m-HfO2, (La_Hf + Ta_Hf) complex, charge +1, spin 1/2, about C1 symmetry, nucleus: Ta with 7 O at 1.89 to 2.23 Å, part of the defect, 3.91 Å from the atom with the most spin
functional: HSE06
remark: transition-metal guests' couplings missed their lab check; the PAW potential made test molecules' isotropic parts too large; the isotropic part lacks core polarization; in a test radical the isotropic part was over 25% off the all-electron value
principal ¹⁸¹Ta HFCC (lowest in magnitude): -0.37 MHz
¹⁸¹Ta principal hyperfine constant of second-largest magnitude: -0.59 MHz
¹⁸¹Ta A-tensor principal component with the largest absolute value: -0.72 MHz